First-principles data

Task: estimate the r2SCAN result for ScAg3AsPO8 in Cm (remark: doubtful: the cell and its end members may not have kept one structure).
Answer: ΔE_mix vs. C2/m ScAg3As2O8 and C2/m ScAg3P2O8 4.231 meV/atom